{"formula": "first transition state in the aqueous cleavage of the Si-N bond of Si(SiH3)2(NH2)-NHSiH3 (a cluster model of silicon-rich nitride) by HF with H3O⁺", "case": "3 further explicit waters, etchant at 1 mol/L, its parts already together, associative path; at this point: Si-F forms and 2 H transfers", "xc": "B3LYP-D4/C-PCM", "Si–N_LG distance (LG: leaving group) [Å]": 1.722, "magnitude of the imaginary wavenumber [cm^-1]": 141, "interatomic distance r(Si-F) for the developing bond [Å]": 2.406, "bond angle between the attacking and departing groups [deg]": 84}
{"formula": "third intermediate in the aqueous cleavage of the Si-N bond of Si(NH2)(OH)2-N(SiH3)2 (a cluster model of silicon nitride) by F⁻ with NH4⁺", "case": "3 further explicit waters, etchant at 1 mol/L, its parts already together, associative path; at this point: adduct", "xc": "B3LYP-D4/C-PCM", "Si–N_LG distance (LG: leaving group) [Å]": 2.015, "interatomic distance between Si and F in the new bond [Å]": 1.734, "new bond–leaving group bond angle [deg]": 88}
{"formula": "transition state 1 of Si-N bond cleavage in Si(OH)3-NHSi(OH)3, modelling silicon nitride, by HF with HCl in water", "case": "3 further explicit waters, etchant at 1 mol/L, its parts already together, associative path; at this point: Si-F forms and H transfer", "xc": "B3LYP-D4/C-PCM", "Si–N_LG distance (LG: leaving group) [Å]": 1.878, "magnitude of the imaginary wavenumber [cm^-1]": 215, "interatomic distance r(Si-F) for the developing bond [Å]": 2.345, "bond angle between the attacking and departing groups [deg]": 174}
{"formula": "first transition state in the aqueous cleavage of the Si-N bond of SiF2-NH in the ring SiF2NH(SiH2NH) (a cluster model of silicon nitride) by HF", "case": "3 further explicit waters, etchant at 1 mol/L, associative path; at this point: Si-F forms and H transfer", "xc": "B3LYP-D4/C-PCM", "Si–N_LG distance (LG: leaving group) [Å]": 1.722, "magnitude of the imaginary wavenumber [cm^-1]": 197, "interatomic distance r(Si-F) for the developing bond [Å]": 2.349, "bond angle between the attacking and departing groups [deg]": 81}
{"formula": "the second transition state in the aqueous cleavage of the Si-N bond of Si(SiH3)2(NH2)-NHSiH3 (a cluster model of silicon-rich nitride) by water", "case": "3 further explicit waters, in pure water, associative path; at this point: 2 H transfers", "xc": "B3LYP-D4/C-PCM", "Si–N_LG distance (LG: leaving group) [Å]": 1.860, "magnitude of the imaginary wavenumber [cm^-1]": 839}
{"formula": "the second intermediate in the aqueous cleavage of the Si-N bond of Si(NH2)(OH)2-NH2 (a cluster model of silicon nitride) by two HF", "case": "3 further explicit waters, etchant at 1 mol/L, its parts already together, associative path; at this point: adduct", "xc": "B3LYP-D4/C-PCM", "Si–N_LG distance (LG: leaving group) [Å]": 1.939, "interatomic distance between Si and F in the new bond [Å]": 1.645, "new bond–leaving group bond angle [deg]": 87}
{"formula": "TS2 of Si-N scission by HF(aq) (silicon nitride modeled as the cluster SiF3-NHSiF3)", "case": "3 further explicit waters, etchant at 1 mol/L, associative path; at this point: Si-O forms", "xc": "B3LYP-D4/C-PCM", "Si–N_LG distance (LG: leaving group) [Å]": 1.752, "magnitude of the imaginary wavenumber [cm^-1]": 71, "interatomic distance r(Si-O) for the developing bond [Å]": 2.778, "bond angle between the attacking and departing groups [deg]": 78}
{"formula": "TS2 of acidic (H3O⁺) aqueous hydrolysis of the Si–N bond, Si(NH2)2(OH)–NHSiH3 Si3N4 model cluster", "case": "1 further explicit water, etchant at 1 mol/L, associative path; at this point: 2 H transfers", "xc": "B3LYP-D4/C-PCM", "Si–N_LG distance (LG: leaving group) [Å]": 1.719, "magnitude of the imaginary wavenumber [cm^-1]": 872}
{"formula": "fifth transition state in the aqueous cleavage of the Si-N bond of Si(NH2)(OH)2-NHSiH3 (a cluster model of silicon nitride) by HF with H3PO4", "case": "3 further explicit waters, etchant at 1 mol/L, its parts already together, associative path; at this point: Si-O breaks", "xc": "B3LYP-D4/C-PCM", "Si–N_LG distance (LG: leaving group) [Å]": 1.951, "magnitude of the imaginary wavenumber [cm^-1]": 72}
{"formula": "TS2 of the aqueous Si(NH2)(OH)2-NH2 + H2O reaction assisted by NH3 (Si–N cleavage, cluster model of SiN_x)", "case": "3 further explicit waters, etchant at 1 mol/L, associative path; at this point: H transfer", "xc": "B3LYP-D4/C-PCM", "Si–N_LG distance (LG: leaving group) [Å]": 2.076, "magnitude of the imaginary wavenumber [cm^-1]": 285}
{"formula": "first transition state in the aqueous cleavage of the Si-N bond of SiCl(OH)2-NHSiH3 (a cluster model of nitride with leftover Cl) by water (helped by NH3)", "case": "3 further explicit waters, etchant at 1 mol/L, associative path; at this point: Si-O forms and 2 H transfers", "xc": "B3LYP-D4/C-PCM", "Si–N_LG distance (LG: leaving group) [Å]": 1.718, "magnitude of the imaginary wavenumber [cm^-1]": 369, "interatomic distance r(Si-O) for the developing bond [Å]": 1.929, "bond angle between the attacking and departing groups [deg]": 88}
{"formula": "first TS of Si-N bond scission by HF in aqueous solution (Si(OH)3-NHSi(NH2)3 cluster model of silicon nitride)", "case": "3 further explicit waters, etchant at 1 mol/L, associative path; at this point: Si-F forms", "xc": "B3LYP-D4/C-PCM", "Si–N_LG distance (LG: leaving group) [Å]": 1.870, "magnitude of the imaginary wavenumber [cm^-1]": 182, "interatomic distance r(Si-F) for the developing bond [Å]": 2.336, "bond angle between the attacking and departing groups [deg]": 180}
{"formula": "second intermediate in the aqueous cleavage of the Si-N bond of Si(OPO(OH)2)(OH)2-NHSiH3 (a cluster model of nitride in phosphoric acid) by two HF", "case": "3 further explicit waters, etchant at 1 mol/L, its parts already together, associative path; at this point: adduct", "xc": "B3LYP-D4/C-PCM", "Si–N_LG distance (LG: leaving group) [Å]": 1.953, "interatomic distance between Si and F in the new bond [Å]": 1.711, "new bond–leaving group bond angle [deg]": 178}
{"formula": "transition state 2 along the aqueous F⁻ pathway cleaving Si-N in SiF3-NHSiH3, a cluster representing silicon nitride", "case": "2 further explicit waters, etchant at 1 mol/L, associative path; at this point: Si-O forms", "xc": "B3LYP-D4/C-PCM", "Si–N_LG distance (LG: leaving group) [Å]": 1.757, "magnitude of the imaginary wavenumber [cm^-1]": 88, "interatomic distance r(Si-O) for the developing bond [Å]": 2.387, "bond angle between the attacking and departing groups [deg]": 84}
{"formula": "the second intermediate in the aqueous cleavage of the Si-N bond of Si(NHSiH3)F2-NHSiH3 (a cluster model of silicon nitride) by H3PO4 with H3O⁺", "case": "3 further explicit waters, etchant at 1 mol/L, its parts already together, associative path; at this point: adduct", "xc": "B3LYP-D4/C-PCM", "Si–N_LG distance (LG: leaving group) [Å]": 1.963, "interatomic distance between Si and O in the new bond [Å]": 1.695, "new bond–leaving group bond angle [deg]": 84}
{"formula": "initial intermediate of aqueous F⁻ cleavage of the Si-N bond in SiF3-NHSi(OH)3, a cluster model for silicon nitride", "case": "3 further explicit waters, etchant at 1 mol/L, associative path; at this point: adduct", "xc": "B3LYP-D4/C-PCM", "Si–N_LG distance (LG: leaving group) [Å]": 1.716}